DFT results

crystal, system, theory, remark, "log10 k_−1 (k_−1 in s⁻¹, reverse step, ZPE-corrected) at 125 °C", "log10 k_−1 (k_−1 in s⁻¹, reverse step, ZPE-corrected) at 400 °C"
SiO₂/Si₀.₅Ge₀.₅(001) strained to Si, "Si dangling bond (backed by two Si and one Ge, a centre of the Pb family) near the interface, 0.9 Å into the Si0.5Ge0.5 from interface 1, total charge 0, reaction: Si-H + H′2 → Si-H′ + HH′", r2SCAN + transition-state theory with a kT/h prefactor, one path at one site in one model; the products have a lower arrangement; the same calculation in HSE06 missed its lab check, -16.8, -4.4